DFT results

formula & symmetry & functional & volume [Å³/atom] \\
\hline
SnBi2Se4 & R-3m, rhombohedral & r²SCANh & 29.3 \\